First-principles data

Within G0W0@ωB97X-D3(BJ)//ωB97X-D3(BJ), gaseous CoCp(CNMe) (name: (cyclopentadienyl)(methyl isocyanide)cobalt) (remark: not checked against measurements) is found to have a binding energy of occupied level 19, counted from the highest, with levels of like energy grouped of 16.6 eV, a binding energy of occupied level 20, counted from the highest, with levels of like energy grouped of 17.2 eV, a binding energy of occupied level 21, counted from the highest, with levels of like energy grouped of 18.7 eV, a binding energy of occupied level 22, counted from the highest, with levels of like energy grouped of 21.7 eV, a binding energy of occupied level 23, counted from the highest, with levels of like energy grouped of 25.1 eV and a binding energy of occupied level 24, counted from the highest, with levels of like energy grouped of 26.1 eV.
Within G0W0@ωB97X-D3(BJ)//ωB97X-D3(BJ), gaseous iPr-fmd (name: the neutral radical of the N,N'-diisopropylformamidinato ligand) (remark: not checked against measurements) is found to have a binding energy of occupied level 19, counted from the highest, with levels of like energy grouped of 18.0 eV, a binding energy of occupied level 20, counted from the highest, with levels of like energy grouped of 19.4 eV, a binding energy of occupied level 21, counted from the highest, with levels of like energy grouped of 20.3 eV, a binding energy of occupied level 22, counted from the highest, with levels of like energy grouped of 22.5 eV, a binding energy of occupied level 23, counted from the highest, with levels of like energy grouped of 23.9 eV and a binding energy of occupied level 24, counted from the highest, with levels of like energy grouped of 24.9 eV.
gaseous RuF(NH2) (name: amidofluororuthenium) was studied in G0W0@ωB97X-D3(BJ)//ωB97X-D3(BJ) (remark: not checked against measurements), where its binding energy of occupied level 19, counted from the highest, with levels of like energy grouped equals 34.1 eV.
Within G0W0@ωB97X-D3(BJ)//ωB97X-D3(BJ), gaseous NiCl2(thf) (name: dichloro(tetrahydrofuran)nickel) (remark: not checked against measurements) is found to have a binding energy of occupied level 19, counted from the highest, with levels of like energy grouped of 13.6 eV, a binding energy of occupied level 20, counted from the highest, with levels of like energy grouped of 13.6 eV, a binding energy of occupied level 21, counted from the highest, with levels of like energy grouped of 14.1 eV, a binding energy of occupied level 22, counted from the highest, with levels of like energy grouped of 14.2 eV, a binding energy of occupied level 23, counted from the highest, with levels of like energy grouped of 14.5 eV and a binding energy of occupied level 24, counted from the highest, with levels of like energy grouped of 15.2 eV.